Simulation summary

* the gas-phase ion-pair formation e⁻ + COF2 → CF2⁺ + O⁻ + e⁻: r²SCAN-D4//ωB97X-D3(BJ) (remark: not checked against measurements) thermochemical reaction threshold ΔE(0 K) 16.51 eV
* gas-phase DEA channel RhH(OAc)2 + e⁻ → RhH(OAc)⁻ + OAc: B2GP-PLYP-D3(BJ)//ωB97X-D3(BJ) (remark: not checked against measurements) thermochemical reaction threshold ΔE(0 K) 2.35 eV
* the gas-phase ion-pair formation e⁻ + AlHI → AlH⁺ + I⁻ + e⁻: CCSD(T)//ωB97X-D3(BJ) (remark: not checked against measurements) thermochemical reaction threshold ΔE(0 K) 7.46 eV
* gas-phase ion-pair formation e⁻ + Mg(OH)(OEt) → Mg(OH)⁻ + OEt⁺ (rearranged) + e⁻: B2GP-PLYP-D3(BJ)//ωB97X-D3(BJ) (remark: not checked against measurements) thermochemical reaction threshold ΔE(0 K) 9.27 eV